With r2SCAN, we obtain for Hf2TiSi5As (Pmmn, no. 59) a total magnetic moment per atom of 0.00 μB per atom. With r2SCAN, we obtain for polonium dioxide (Fm-3m, no. 225) a calculated smallest valence-to-conduction band separation at the same k-point of 3.34 eV. Calculations on Si-doped AlGaN (81% Al, [Si] = 10^19.1 cm⁻³) grown at 1050 °C with Δμ(N) = −0.1 eV with HSE (32% exact exchange) defect energies with charge neutrality yield a base-10 logarithm of the conduction-band electron density in cm⁻³ of 15.35 and a donor chemical potential relative to saturation of 0.403 eV. With our DFT code (LDA), we obtain for AlN/GaN gated with NbN (strain = +0%, barrier thickness = 11 ML, In in channel layer no. 2) (remark: planes in order from the GaN) a two-dimensional carrier density n_2D of 36.8 10¹²/cm², a mean energy barrier height of 1.71 eV, a min. buckling of a nitride atomic layer of 0.54 angstrom, an electron gas depth of 3.37 angstrom and a subband splitting ΔE of 0.874 eV. With r2SCAN, we obtain for H|Ge3|H at +2.8% strain with 16×10¹² holes per cm² an electric-field-induced band gap shift of -17 meV and a V_G of -1.48 V. Calculations on NaAcTe2 (R-3m, no. 166) with r²SCAN+rVV10 yield a crystallographic density D_x of 5.77 g/cm3, a decomposition energy ΔE_d (compound minus competing phases) of -18 meV/atom and an energy of cohesion of 4.13 eV atom⁻¹. With PBE, we obtain for a (110)-oriented surface of NaTa3N5 (Cmcm, no. 63) a surface energy γ of 0.96 J/m2. With r²SCAN+rVV10, we obtain for Y2HfTe5 (C2/m) a volume of 34.2 Å^3/atom. With our DFT code (PBE), we obtain for the +1% strained Os3Sn/Os(0001) surface at 1000 Pa and 25 °C an activation energy of the reaction between O and H atoms of 1.55 eV and a barrier height for OH + H of 0.89 eV. Calculations on germanium (dopant: gallium, concentration: 10^20.11 atoms/cm³, growth temperature: 720 °C) with HSE (25% exact exchange in Si, 33% in Ge) defect energies with mass action yield a decimal logarithm of the hole number density per cubic centimetre of 20.11. Calculations on Cu2SO4 (Fddd) with r²SCAN+D4 yield an enthalpy of formation of -0.99 eV atom⁻¹. When it is measured, the formation enthalpy is -748 kJ/mol, or -1.11 eV/atom (298.15 K). With r²SCAN+rVV10, we obtain for Ti(HPO3)2 (P-3) a volume of 11.4 Å^3/atom. With an optimally tuned hybrid with spin-orbit coupling, we obtain for cadmium metaphosphate (C2/c, no. 15) a calculated bandgap of 8.31 eV. Calculations on Ca3Ni8Cd (R-3m) with r2SCAN yield an enthalpy of formation of -0.10 eV atom⁻¹. With r²SCAN+rVV10, we obtain for aluminum vanadate (Cmcm, no. 63) an enthalpy of formation of -2.88 eV atom⁻¹. With r2SCAN, we obtain for schafarzikite-type MgSb2O4 an enthalpy of formation of -1.91 eV atom⁻¹. Calculations on Ru: the Ru(0001) surface with 1 O and 2 H added, structure a32b97 with our DFT code (PBEsol) yield a relative energy (starting structure = 0) of -0.26 eV. With VASP (PBEsol with hybrid band edges), we obtain for tantalum-doped WS2 with a dopant concentration of 10^20.7 cm⁻³, annealed at 600 °C after growth at 600 °C, an anion share of 1 and a hydrogen partial pressure of 10^−4 bar (remark: hydrogen from H2 or its compound with the anion, whichever gives it the lower chemical potential; in holes, at the solubility limit) a doping limit in cm⁻³ (log10) of 18.59. Calculations on Ba2CuO2Cl (R-3m, no. 166) with HSE06 yield a calculated bandgap of 3.89 eV. With our DFT code (PBEsol), we obtain for Si: silicon with 4 Si added, in charge state +2, structure 1587c9 a relative energy (starting structure = 0) of 1.47 eV. With PBE, we obtain for Rh2BeH2 (I4/mmm, no. 139) an enthalpy of formation of -0.20 eV atom⁻¹. Calculations on TiC on 2.75 nm HfO2 and 0.4 nm SiO2, cap plane with 1 Sc, oxygen plane with 3 vacant, contact plane with 4 vacant with PBEsol yield an interfacial work of separation of 8.41 J/m2. Calculations on AcPdGa3 (Cmcm, no. 63) with r2SCAN yield an enthalpy of formation of -0.78 eV atom⁻¹. With r2SCAN, we obtain for a (10-10)-oriented surface of TiVN2 (P63/mmc, no. 194) a surface energy γ of 1.67 J/m2. Calculations on calcium orthovanadate (C2/m, no. 12) with r2SCAN yield an enthalpy of formation of -3.08 eV atom⁻¹. Experimentally, Ca3V2O8 (R3c) has a formation enthalpy of -3782.5 kJ/mol, or -3.0156 eV/atom (298 K). With PET-OMat, on slabs that it relaxed and DFT didn't, we obtain for Ba2EuO3 (P-3m1) a weighted surface energy of the Wulff shape (slabs relaxed by MLIP only) of 0.24 J/m2, a percentage of total facet area on the dominant form of the equilibrium habit, from slabs relaxed by a machine-learned force field (MLFF) alone of 100 %, a Wulff shape flatness (slabs relaxed with an MLIP only) of 1, an elongation ratio of the Wulff construction (ML-potential-relaxed slabs, no DFT relaxation) of 1.02 and a sphericity of the equilibrium crystal shape (MLIP-only slab relaxation) of 0.81. Calculations on Nb3P4S3 (Im-3m, no. 229) with r2SCAN yield an enthalpy of formation of -0.70 eV atom⁻¹. With r2SCAN, we obtain for Pr2Co2Si2I (I4/mmm) (remark: 4f moments left out) a largest site-resolved magnetic moment of 0.84 μB, a magnetization of 0.00 T and an absolute DOS spin polarization at E_F of 0.0 %. Calculations on Na2CoIrS4 (C2/m, no. 12) with r²SCAN+rVV10 yield a volume of 16.9 Å^3/atom. Calculations on BaGa2Si2 (I4/mmm, no. 139) with r2SCAN yield a volume of 22.5 Å^3/atom. With r²SCAN+rVV10, we obtain for vacancy-ordered double perovskite cesium hexabromostannate an enthalpy of formation of -1.46 eV atom⁻¹. Calculations on a (041)-oriented surface of MAB phase Mo2AlB2 (Cmmm, no. 65) with r²SCAN+rVV10 yield a surface energy γ of 2.79 J/m2.